Computed values

We ran HSE06 on an O vacancy near the interface of SiO2 on a Si0.75Ge0.25(110) layer strained to the Si lattice (z = 0.6 Å into a-SiO2 (z = 0 at interface 2), bonding neighbors: 2 Si) (remark: one site in one model; one charge is only metastable; not converged with the cell's size; this method missed its lab check) and found that its thermodynamic charge transition level ε(+2/+1) referenced to the Si0.75Ge0.25 valence band maximum is -0.22 eV, its E_CBM(Si0.75Ge0.25) − ε(+2/+1) is 1.11 eV, its +2/+1 trap level above the valence band edge of amorphous SiO2 is 3.65 eV, its E_CBM(a-SiO2) − ε(+2/+1) is 3.82 eV, its thermodynamic charge transition level ε(+2/0) referenced to the Si0.75Ge0.25 valence band maximum is -1.51 eV and its E_CBM(Si0.75Ge0.25) − ε(+2/0) is 2.40 eV.